DFT results

[HSE06+D3(BJ)] orthorhombic InGaTe5 (Cmc21) (remark: doubtful: it includes the strain energy of another functional's geometry): enthalpy of mixing ΔH_mix from the Cc end members In2Te5 and Ga2Te5 = 12.40 meV/atom